Calculations on the etch step (*O)2(*SiH)SiH + H2O2(g) → (*O)(*SiH)SiH(OH) + *OOH (H2O2 breaking the Si-O back bond; O inserted in two of its back bonds) on (2×1)-reconstructed Si(100) surface with each dimer atom capped by a single H (1.18 nm² cell) with r2SCAN+rVV10 (remark: its k-points omit Γ, so the gap may be too wide) yield a highest occupied level of the slab relative to the vacuum level before reaction of -5.26 eV, a vacuum-referenced lowest unoccupied eigenvalue of the slab prior to the step of -3.48 eV, an E_HOMO of the reacted slab (E_vac = 0, any gas product removed) of -5.63 eV and an E_LUMO − E_vac of the slab (after the step, any gaseous product desorbed) of -3.80 eV.

Calculations on As on O's site in HfO2 (Pca21) (on the 4a site with 3 Hf + 1 O neighbours at a mean 2.21 Å) with DFT (r2SCAN) yield a closest arsenic–oxygen distance, charge state +5 of 1.79 angstrom, an off-center distance of the As dopant, charge state +5 of 1.31 angstrom, a closest arsenic–oxygen distance, charge state +3 of 1.83 angstrom, an off-center distance of the As dopant, charge state +3 of 0.98 angstrom, a closest arsenic–oxygen distance, charge state +1 of 2.02 angstrom and an off-center distance of the As dopant, charge state +1 of 0.17 angstrom.

With r2SCAN on r2SCAN+rVV10 geometries, we obtain for a C atom (bonded to 3 H and C) of intact adsorbed EtCOOH on Ru(0001) with a quarter monolayer of atomic oxygen adsorbed at hcp hollows in a (2×2) arrangement (coverage 0.99 per nm²) a Bader charge on C in the ground state of 0.02 e.

Calculations on the gas-phase reaction Zr(NMe2)3(O2CH) → ZrH(NMe2)3 + CO2 with CCSD(T)//PBE0-D3(BJ) (remark: not checked against measurements; the saddle lies below the separated products) yield an enthalpy of activation, ΔH‡, at T = 298 K for one step of 185.2 kJ mol⁻¹.

With RPBE ΔSCF on r2SCAN+rVV10 geometries, we obtain for a C atom (bonded to H and 2 C, and to Ru and Al of the surface; one of 2 alike) of intact adsorbed (benzene)(1,3-cyclohexadiene)ruthenium on bare RuAl(110) (coverage 1.00 per nm²) (remark: its lab check passed, but had no case like this; partly dissociated, with a bond stretched by over 18%; at best metastable, as a reacted form is lower) an E_B(C 1s) (E_F = 0, calibrated to one experimental line) of 284.40 eV.

With LAK, we obtain for AlB2-type vanadium diboride (r2SCAN structure) a mean Fermi velocity v_F of 5.73 ×10⁵ m/s.

With ωB97M-V//ωB97X-D3(BJ), we obtain for the gas-phase dissociation AlH2(OSiMe3)⁻ → AlH2⁻ + OSiMe3 (remark: not checked against measurements) a dissociation energy at 0 K of 4.83 eV.

Calculations on As on Pb's site in tetragonal PbTiO3 (P4mm) with DD-RSH-CAM (remark: a lower state may be missing; a charge may not be stable; this method missed its lab check) yield a trap level E_t − E_v (0/-) of 3.80 eV and a trap depth E_c − E_t (0/-) of 0.08 eV.

Calculations on a surface Rh atom (bonded to 9 Rh, and to Cl of the adsorbate; level with the adsorbate-free surface's top heavy atom; one of 3 alike) beside reacted SiMe3Cl (split into C2H6Si (on Rh), CH3 (on Rh) and Cl (on Rh)) on bare Rh(111) slab (coverage 1.01 per nm²) with r2SCAN ΔSCF on r2SCAN+rVV10 geometries (remark: its lab check passed, but had no case like this; other products may be lower) yield an E_B(Rh 3d5/2) (E_F = 0, calibrated to one experimental line) of 306.86 eV, a XPS chemical shift of Rh 3d5/2 from the substrate component of -0.36 eV, a Rh 3d5/2 CLS in the initial-state approximation, relative to the substrate peak of -0.41 eV and a screening component of the substrate-referenced rhodium 3d5/2 binding-energy shift of 0.05 eV.

Calculations on gas-phase negative ion formation via e⁻ + CoClBr → CoCl⁻ + Br with CCSD(T)//ωB97X-D3(BJ) (remark: not checked against measurements) yield a 0 K thermochemical threshold energy of 2.26 eV.

With HSE06 on r2SCAN geometries, we obtain for an H atom (neighbours Ga at 1.61 Å (which has 3 O), Zn at 2.02 Å (3 O); nearest O at 2.62 and 2.65 Å) at an O vacancy holding two H (charge 0; as two H on metals; the missing O was bonded to 2 Ga and 1 Zn; nearest metals Zn at 1.8 Å, Ga at 2.0 Å, Ga at 2.2 Å, In at 3.6 Å and Zn at 3.7 Å) in amorphous InGaZnO4 (cooled at 270 K/ps) (remark: such values missed their lab check, which had only other elements; a learned potential made the glass; includes a lasting rearrangement of the glass) a ²H quadrupolar coupling constant (C_Q) of 0.075 MHz and an asymmetry η_Q of the quadrupole coupling tensor of 0.08.

With transition-state theory on CCSD(T)//PBE0-D3(BJ), we obtain for the gas-phase reaction PH2(OMe) → PH + MeOH (remark: not checked against measurements; the products need a change of spin) a log10 of the first-order rate coefficient at the high-pressure limit, in s⁻¹, at 200 °C of -16.0, a log10 of the first-order rate coefficient at the high-pressure limit, in s⁻¹, at 300 °C of -10.8 and a log10 of the first-order rate coefficient at the high-pressure limit, in s⁻¹, at 400 °C of -7.1.

With HSE06 (relaxed in HSE06), we obtain for one F atom replacing one O atom in amorphous In-Ga-Zn oxide (In:Ga:Zn atomic ratio 1:3:2) (at an O site originally bonded to Ga at 1.82 Å, Ga at 1.88 Å, Zn at 1.94 Å) (remark: a learned potential made the glass; not checked against measurements; one site in one model; the ion has left its site, so it's more like an interstitial near a neutral vacancy) a trap depth E_c − E_t (+/-) of -0.23 eV.

Calculations on a Zn atom (neighbours O at 1.97, 1.99, 2.00 and 2.03 Å; nearest metal Zn at 2.82 Å; 2.4 Å from the defect) at an O vacancy (charge +1; the missing O was bonded to 2 Ga and 1 Zn; nearest metals Ga at 1.1 Å, Ga at 2.1 Å, Zn at 2.4 Å, Zn at 3.1 Å and Zn at 3.6 Å) in amorphous indium gallium zinc oxide with an atomic ratio of In:Ga:Zn = 1:3:6 with DFT (r2SCAN) (remark: a learned potential made the glass; this form is never the stable one in HSE06) yield a N_s↑ − N_s↓ in the atom's PAW sphere of -0.002 electrons, a p-electron spin moment of the atom within its PAW sphere of -0.001 electrons and an on-site d spin population (PAW sphere) of 0.001 electrons.

With r2SCAN+rVV10, we obtain for SiH4 adsorbed on tetragonal SrTiO3(001) with a hydroxylated SrO termination carrying 3.3 OH shared between two Sr atoms and 3.3 lattice OH per square nanometre (coverage 0.83 per nm², intact) (remark: the real surface's reconstruction is left out; the surface is metastable, as it has a lower form) a surface distortion energy of 0.82 eV, a distortion energy of the adsorbate, E_dist,ads of 2.11 eV, an interaction energy between the distorted adsorbate and distorted surface of -4.18 eV, an E_ads,nl (nonlocal dispersion part of the adsorption energy) of -0.25 eV, a ΔZPE_ads of 0.11 eV and a highest harmonic vibrational frequency of the adsorbate of 1969 cm-1.

With non-spin-polarized r2SCAN+rVV10//rev-vdW-DF2, we obtain for the dissociation step AlH2(N(CH3)3)(ad) → AlH2(ad) + N(CH3)3(ad) on the Cu(111) slab (remark: the same calculation in rev-vdW-DF2 missed its lab check; these minima needn't be the lowest) a ΔE‡_fwd relative to the local minimum adjoining the TS on the reactant side of 0.833 eV and an E_a,rev from the local minimum directly following the TS of 0.198 eV.

Calculations on gaseous Ni(MeCp) (name: (methylcyclopentadienyl)nickel) with r2SCAN-D4//ωB97X-D3(BJ) (remark: not checked against measurements; a ground state's spin is unsure) yield an electron affinity (adiabatic) of 0.90 eV and a vertical detachment energy (VDE) of the anion of 1.09 eV.

With r2SCAN+rVV10, we obtain for Sb_2/c-TaN(100) (clean surface, distorted cubic substrate) (lowest form found, unreacted with the surface) (remark: this method missed its lab check; the slab's magnetism may be an artefact; a soft, vacancy-free slab, unlike the real crystal) a binding energy per atom relative to isolated adatoms (positive = bound) of 0.42 eV, an E_detach (one atom to an isolated adatom) of 0.84 eV and an E_bind per atom, free-atom reference (positive = stable) of 3.38 eV.

With r2SCAN+rVV10 + transition-state theory with a kT/h prefactor, we obtain for a regular In-O bond near the interface of amorphous Al2O3 on amorphous InGaZnO4 (3.3 Å into the amorphous InGaZnO4 from interface 2, total charge 0, reaction: In-O + NH3 → In-NH2 + H-O) (remark: one path at one site in one model; not checked against measurements) a log10(k_forward [s⁻¹]), ZPE included, at 125 °C of 1.4, a log10(k_forward [s⁻¹]), ZPE included, at 400 °C of 6.3, a decadic logarithm of the ZPVE-corrected rate constant of the reverse reaction in s⁻¹ at 125 °C of 6.9 and a decadic logarithm of the ZPVE-corrected rate constant of the reverse reaction in s⁻¹ at 400 °C of 9.6.

Calculations on a C atom (bonded to 3 H and C; 2.2 Å above the adsorbate-free surface's top heavy atom) of intact adsorbed iPrOH on hydroxyl-covered anatase TiO2(001) with a terminal OH density of 4.7 × 10¹⁴ cm⁻² (coverage 0.78 per nm²) with PBEsol ΔSCF on r2SCAN+rVV10 geometries (remark: not checked against measurements; the real surface's full reconstruction is left out) yield a core-level C 1s binding-energy shift (relative to C bonded to 3 H and C in gaseous iPrOH) of -0.33 eV.

With ωB97M-V//ωB97X-D3(BJ), we obtain for the gas-phase reaction WF6 + Si(OH)(NH2)3 → W(OSi(NH2)3)F5 + HF (second reactant: a molecular model of a silanol on nitride; surface modeled: silicon nitride) a κ_Eckart (highest TS, 100 °C) of 1.1, a κ_Eckart (highest TS, 200 °C) of 1.1, a κ_Eckart (highest TS, 300 °C) of 1 and a κ_Eckart (highest TS, 400 °C) of 1.

With HSE06 on r2SCAN geometries, we obtain for a Zn atom (bonded to 4 O at 1.93 to 2.09 Å) in amorphous indium gallium zinc oxide with an atomic ratio of In:Ga:Zn = 5:1:3 (defect-free, quenched sample 2) (remark: such values missed their lab check; a learned potential made the glass) a zinc-67 quadrupolar coupling C_Q of 23.8 MHz.

Calculations on the gas-phase dissociation AlCl2(PH3) → AlCl2 + PH3 with CCSD(T)//ωB97X-D3(BJ) (remark: not checked against measurements) yield an energy required to break the bond at T = 0 K of 0.52 eV.

Calculations on the reaction NH3* + Br* → NH2* + HBr* on Al-terminated Al3Ti(110) with harmonic transition-state theory on optB88-vdW//rev-vdW-DF2 (remark: the same calculation in rev-vdW-DF2 missed its lab check on barriers; a lower path, on which other bonds change too, may exist) yield a log10(k_rev/s⁻¹) at 300 °C, per site at unit coverages of 8.7.